We ran r²SCAN on a Sn substitutional on Al (Sn_{Al}) in wurtzite aluminium nitride (space group P63mc) (μ_tot(q = 0) = 1 μB, μ_tot(q = -1) = 0 μB) (remark: one charge is never the lowest (negative U); such energies were too low in their lab check) and found that its vertical photoionization energy (electron release from charge -1) is 2.32 eV and its vertical emission energy if radiative (hole capture at charge -1) is 2.59 eV.
When an extra In atom in amorphous sp²-bonded BN (charge +1, Fermi level at mid-gap, mean over cells' lowest sites) is calculated with r²SCAN (remark: not checked against measurements; the glass is a bond-switching model; the glass settled further in some cells), the solution energy (against bulk In) is 0.40 eV and the solution energy (against a free In atom) is -2.00 eV.
When gas-phase fragmentation of the ScFCl2⁻ anion to ScCl2⁻ and atomic fluorine is calculated with ωB97M-V//ωB97X-D3(BJ) (remark: not checked against measurements), the dissociation energy at 0 K is 6.71 eV.
We ran LDA on r²SCAN geometries on slip by 1/6[11-2] on (111) in InSb (space group F-43m) (in the glide set) (remark: not checked against measurements) and found that its unstable stacking fault energy (relaxed only along the normal) is 942 mJ/m² and its fault energy after the whole slip (relaxed only along the normal) is 37.5 mJ/m².
We ran r²SCAN+rVV10 on single Cu atom on freestanding monolayer 1H-MoTe2 with a V_Mo defect (in its adsorbed configuration) and found that its Bader charge of Cu is 0.12 e, its Hirshfeld moment of Cu is 0.02 μB, its net spin moment is 3 μB, its shortest Cu-Te distance is 2.51 Å and its shortest Cu-Mo distance is 2.94 Å.
When RuO4 adsorbed on a full inhibitor layer of butanethiol (bound by BuSH → C4H9S* + ½ H2; 5.7 per nm²) on bare Ru(0001) (1.57 nm² cell, gas at 10 Pa) is calculated with transition-state theory on rev-vdW-DF2//r²SCAN+rVV10 (remark: not checked against measurements; each molecule is taken to wait as the bound ion; it binds more strongly between the inhibitors; the adsorbed precursor is ionized, so this holds only at about one per cell; with estimated vibrations), the log10 of the equilibrium fractional coverage by the intact molecule, ignoring reactions (250 °C) is -2.7.
We ran ωB97M-V//PBE0-D3(BJ) on the gas-phase reaction Al(EtCp)I2 → AlHI2 + cyclo[C(CHCH3)CHCHCHCH] (remark: not checked against measurements) and found that its reaction enthalpy at 298 K is 200.1 kJ/mol.
We ran rev-vdW-DF2//r²SCAN+rVV10 on dicobalt hexacarbonyl tert-butylacetylene adsorbed on hydroxylated bixbyite Y2O3(111), with 3.1 bridging OH per nm² (coverage 0.52 per nm², intact) (remark: not checked against measurements) and found that its adsorption energy (negative if bound) is -1.59 eV.
When a vacancy of Ge in zinc-blende SiGe (space group F-43m) (an ordered alloy, charge -3, spin 1/2, about C2v symmetry, nucleus: Si with 4 Ge at 2.41 to 2.46 Å, 4.39 Å from the atom with the most spin, mean of 2 alike) is calculated with r²SCAN on HSE06 geometries (remark: a lower, rearranged state exists; the state is in doubt), the net spin on the atom (in its Voronoi cell) is 0.045 electrons.
We ran HSE on N vacancy close to the Si(001)/Si3N4 interface (0.3 Å deep in the a-Si3N4 layer measured from interface 1, bonded to 3 Si) (remark: one site in one model; a nearby site is lower; a lower state of another sort isn't counted; the carrier is trapped on other atoms nearby; the defect moves or rebonds away from this site; not converged with the cell's size; this method missed its lab check) and found that its effective correlation energy U (charge 0) is 0.45 eV.
We ran r²SCAN on magnesium- and molybdenum-codoped wurtzite GaN, with 12.5% and 4.17% of cation sites occupied, respectively (cell and ions relaxed to zero stress, one Ga40Mg6Mo2N48 SQS cell, single ferroelectric domain) (remark: the same calculation in r2SCAN+rVV10 missed its lab check) and found that its piezoelectric constant d33 is 3.8 pm/V, its piezoelectric constant d31 is -1.7 pm/V, its piezoelectric constant d15 is -2.7 pm/V and its piezoelectric constant d33,f of a clamped film (along c) is 2.79 pm/V.
When interstitial Co in amorphous CaMgSi2O6 (charge state 0, averaged over the lowest-energy site in each cell) is calculated with DD-PBE0 on r²SCAN geometries (remark: not checked against measurements; a learned potential made the glass; this method may prefer other sites), the solution energy (against a free Co atom) is -1.02 eV.
When a surface Hf atom (bonded to 7 O; 1.6 Å below the adsorbate-free surface's top heavy atom) beside intact adsorbed CO on hydroxylated m-HfO2(-111) with terminal and bridging OH coverages of 2.3 and 2.3 nm⁻² (0.76 nm⁻² coverage) is calculated with r²SCAN ΔSCF on r²SCAN+rVV10 geometries (remark: its lab check passed, but had no case like this; less sure for a transition metal in a compound), the core-level Hf 4f7/2 binding-energy shift (relative to the substrate's own line) is 0.32 eV, the initial-state part of the Hf 4f7/2 shift (relative to the substrate's own line) is 0.19 eV and the final-state (screening) part of the Hf 4f7/2 shift (relative to the substrate's own line) is 0.13 eV.
When the reaction Al(CH3)3* → Al vacancy + Al(CH3)3(g) at a top Al atom (originally bonded to 2 O and 2 F) on amorphous Al2O3 surface with an F coverage of 7.2 nm⁻² (periodic surface cell, 1.11 nm² in area) is calculated with ωB97M-V//r²SCAN+rVV10 (remark: not checked against measurements; a state may be metastable; one patch of a glass that a learned potential made; the surface is metastable, as it has a lower form), the desorption energy of the etch product is 1.50 eV.
When Cl substituting for Sc at the coincidence interface of Al3Sc(111) with N-terminated WC-type TaN(0001) (one solute atom per 0.87 nm², matched at 1:4 surface cells, rotated by 0°, TaN strained by -1.6% and -1.6%) is calculated with RPBE (remark: not checked against measurements; an idealized interface, with no sites tried inside the TaN), the segregation energy from a substitutional site in bulk Al3Sc (negative if bound) (most stable site) is -0.82 eV.
When the gas-phase reaction ZnMe(NHtBu) → ZnMe + NHtBu is calculated with a collision-limit estimate on r²SCAN-D4//PBE0-D3(BJ) (remark: not checked against measurements), the log10 of an upper bound on the high-pressure rate constant in s⁻¹ (200 °C) is -15.8, the log10 of an upper bound on the high-pressure rate constant in s⁻¹ (300 °C) is -9.8 and the log10 of an upper bound on the high-pressure rate constant in s⁻¹ (400 °C) is -5.6.
We ran HSE06 on r²SCAN geometries on an O atom (bonded to 3 In; 2.73 Å from the defect) at an O vacancy holding two H (charge 0; as two H on metals; the missing O was bonded to 4 In; nearest metals In at 2.2 Å, In at 2.2 Å, In at 2.2 Å, In at 2.3 Å and In at 3.7 Å) in non-crystalline In–Ga–Zn oxide with [In]:[Ga]:[Zn] = 4:1:1 (remark: such values missed their lab check; a learned potential made the glass; includes a lasting rearrangement of the glass) and found that its quadrupole coupling C_Q of ¹⁷O is 5.36 MHz.
When a C atom (in C4O4W; bonded to O and W, and to Ir of the surface) of reacted W(CO)6 (split into C4O4W (on Ir) and 2 × CO (on Ir)) on bare Ir(111) (coverage 0.98 per nm²) is calculated with RPBE ΔSCF on r²SCAN+rVV10 geometries (remark: its lab check passed, but had no case like this; other products may be lower), the core-level C 1s binding energy (from the Fermi level, calibrated to one measured line) is 285.33 eV.
When a vacuum-separated Hf0.5Zr0.5O2 (101) slab containing 5 cation layers and constructed from the monoclinic structure (space group P21/c) (alternating Hf and Zr planes, bare surfaces) is calculated with r²SCAN+rVV10 (remark: not checked against measurements), the polar displacement of the cations relative to the anions in the film's middle (in-plane magnitude) is 0.032 Å and the polar displacement of the cations relative to the anions in the film's middle (out-of-plane magnitude) is 0.007 Å.
We ran LDA + Kubo-Greenwood on PBEsol geometries on randomly distributed substitutional Al on Nb sites in niobium trialuminide (space group I4/mmm) (DO22 structure, 6.2 defects/100 lattice sites = 25% of Nb positions, stationary atoms, avg. over all directions) (remark: not checked against measurements; may be somewhat high, as the method gives the perfect crystal a resistivity too; the host has few or slow carriers, so it may be off severalfold) and found that its residual resistivity is 228 μΩ cm and its residual resistivity per defect concentration is 36 μΩ cm per % of sites.
When SiClN(C(CH3)(NCH3))(CH3)_ad → SiN(C(CH3)(NCH3))(CH3)_ad + Cl_ad at the silicon-terminated (011) surface of MnP-structured RhSi (b < a < c) is calculated with optB88-vdW//rev-vdW-DF2 (remark: not checked against measurements), the reaction energy (each species adsorbed separately) is -0.04 eV.
When an O atom (bonded to 2 In and 2 Ga; 2.62 Å from the defect) at interstitial H (charge -1; as a hydroxyl; nearest metals Ga at 2.4 Å, In at 2.6 Å, In at 2.6 Å, Zn at 3.0 Å and Ga at 3.2 Å) in amorphous InGaZnO4 (cooled at 270 K/ps) is calculated with HSE06 on r²SCAN geometries (remark: such values missed their lab check; a learned potential made the glass; it may ionize in a larger cell; metals trap two of the electrons, and in HSE06 such forms are almost never as stable as charge +1; includes a lasting rearrangement of the glass), the quadrupole coupling C_Q of ¹⁷O is -2.81 MHz.
When a C dangling bond (backed by three Si) (charge -1; 0.8 Å into the 4H-SiC from the interface at the C face (000-1) of 4H-SiC; nearest its centre are C at 0.0 Å, Si at 1.8 Å and Si at 1.8 Å) in a stack of SiO2 on the polar faces of 4H-SiC (model 4) is calculated with PBEsol on HSE06 geometries (remark: atoms' shifts narrowly missed their lab check; one small model of the interface), the initial-state C 1s binding-energy shift caused by the defect (one atom 0.0 Å from the defect's centre) is -1.73 eV, the initial-state Si 2p binding-energy shift caused by the defect (mean over 3 atoms 1.8 Å from the defect's centre) is -0.84 eV, the initial-state C 1s binding-energy shift caused by the defect (mean over 2 atoms 3.0 Å from the defect's centre, the lower in value of 2 sorts there) is -0.60 eV, the initial-state C 1s binding-energy shift caused by the defect (one atom 3.0 Å from the defect's centre, the higher in value of 2 sorts there) is -0.54 eV, the initial-state Si 2p binding-energy shift caused by the defect (one atom 3.1 Å from the defect's centre) is -0.48 eV and the initial-state C 1s binding-energy shift caused by the defect (one atom 3.1 Å from the defect's centre, the lower in value of 2 sorts there) is -0.62 eV.
We ran ωB97M-V//r²SCAN+rVV10 on MoO2Cl2 on fluorinated r-SnO2(110) with terminal and bridging F densities of 4.7 and 4.7 nm⁻² (undissociated, 0.78 molecules/nm²) (remark: not checked against measurements; depends on the slab's thickness; at best metastable, as a reacted form is lower in r2SCAN+rVV10) and found that its adsorption energy (negative if bound) is -0.62 eV.
When the gas-phase reaction Al(CH3CH(CH3)O)(CH3)2 + cyclo[OSiH2OSiH2OSiH2] → Al(OSiH2OSiH2OSiH2CH3)(CH3CH(CH3)O)(CH3) (second reactant: a molecular model of a siloxane ring of three Si; surface modeled: silica) is calculated with transition-state theory with Eckart tunneling on ωB97M-V//ωB97X-D3(BJ) (remark: not checked against measurements), the log10 of the rate constant in cm³ molecule⁻¹ s⁻¹ (100 °C, high-pressure limit) is -21.2, the log10 of the rate constant in cm³ molecule⁻¹ s⁻¹ (200 °C, high-pressure limit) is -20.2, the log10 of the rate constant in cm³ molecule⁻¹ s⁻¹ (300 °C, high-pressure limit) is -19.6 and the log10 of the rate constant in cm³ molecule⁻¹ s⁻¹ (400 °C, high-pressure limit) is -19.0.
We ran harmonic transition-state theory on rev-vdW-DF2 on cyclo[CH2CH2CH2CH2CH2]* → cyclo[CH2CH2CH2CH2CH]* + H* on the Si-terminated (10-12) surface of NbSi2 (remark: this method missed its lab check on barriers) and found that its log10 of the forward rate constant in s⁻¹ (200 °C) is -0.5, its log10 of the forward rate constant in s⁻¹ (300 °C) is 1.6, its log10 of the forward rate constant in s⁻¹ (400 °C) is 3.0, its log10 of the backward rate constant in s⁻¹ (300 °C, per site at unit coverages) is -1.1 and its log10 of the reaction probability per collision from the gas (300 °C) is -10.6.
We ran HSE06-D3(BJ)//r²SCAN+rVV10 on the reaction Zn (adatom) + Al (top layer) → Zn (top layer) + Al (adatom) (incorporation of an adatom) on clean AlN(11-20) (1.07 nm² cell) (remark: not checked against measurements) and found that its incorporation energy (negative if favourable) is 1.95 eV.
When the gas-phase reaction AlH2(CH3O) → AlH3 + HCHO is calculated with optB88-vdW//PBE0-D3(BJ) (remark: the same calculation in ωB97M-V missed its lab check on main-group barriers; the saddle lies below the separated products), the activation enthalpy at 298 K (one step) is 169.3 kJ/mol.
We ran PBE0-D3(BJ) on gaseous InF2 and found that its dipole moment is 3.26 D, its HOMO energy is -7.68 eV, its calculated HOMO-LUMO gap is 3.01 eV, its zero-point energy is 7.5 kJ/mol, its standard entropy at 298 K is 291 J/(mol K) and its harmonic wavenumber of the strongest infrared band is 571 cm-1.
When rutile TiO2 with 1 Ta for Ti and 1 N for O in 16 formula units (lowest arrangement found, stress-free, space group Cm, the ideal rutile cell's axes a ≤ b) is calculated with r²SCAN+rVV10 (remark: not checked against measurements; functionals disagree on how polar it is; the cell is polar, so this may be a frozen ferroelectric's response; undoped rutile TiO2 comes out much too soft; includes local shifts around the defects), the ionic polarization from formal charges is 4.3 μC/cm².
When Si-terminated C54-TiSi2(111) with one outermost-layer Si atom replaced by F (F relaxes to an off-site position, axes chosen so that a < b < c) is calculated with rev-vdW-DF2 (remark: the clean surface is partly reconstructed), the height of F above the clean surface's top atoms is 0.65 Å, the displacement of F from the lattice site is 1.73 Å, the distance from F to the nearest Si is 1.79 Å, the distance from F to the nearest Ti is 2.16 Å, the Bader charge of F is -0.85 e and the largest displacement of a host atom is 0.27 Å.
When the gas-phase dissociation SiH3(CH2Ph)⁺ → SiH3⁺ + CH2Ph is calculated with ωB97M-V//ωB97X-D3(BJ) (remark: not checked against measurements), the dissociation energy at 0 K is 2.91 eV.